{"compound": "Ag2HgSnS3Se", "space_group": "Cm", "system": "P incorporated on the S sublattice (site 1 of 2), substitution level 1/12", "method": "HSE03", "calculated widest DOS gap near the Fermi level EF [eV]": 0.467, "calculated occupied-unoccupied gap [eV]": 0.467, "M_tot per cell [Bohr magnetons]": 1, "largest single-site spin moment (m_max) [Bohr magnetons]": 0.347}
{"compound": "WRh8", "space_group": "I4/mmm", "system": "(110) surface plane, film thickness 11.4 Å", "method": "rev-vdW-DF2", "vacuum work function [eV]": 4.84}